Simulation summary

1. Ga3PAs2 (space group P3m1, No. 156), 33% unlike-species pairs, P3m1 ordering: GFN1-xTB (tight binding) E − E(P63mc ordering) -0.557 meV per atom
2. Zn2SSe (space group P3m1, No. 156), 38% unlike-species pairs, P3m1 ordering: Stillinger-Weber (force field) E − E(P63mc ordering) -1.104 meV per atom
3. In3PAs2 (space group P3m1, No. 156), 17% unlike-species pairs, P3m1 ordering: r2SCAN+D3(BJ) (remark: doubtful: it includes the strain energy of another functional's geometry) E − E(P63mc ordering) -0.129 meV per atom
4. MgCdSe2 (space group P3m1), P3m1 order with 38% unlike pairs: PBE E − E(P63mc ordering) -0.894 meV per atom
5. TaSSe (space group P-6m2, No. 187): RPBE (remark: doubtful: it includes the strain energy of another functional's geometry) E − E(P63mc ordering) 5.198 meV per atom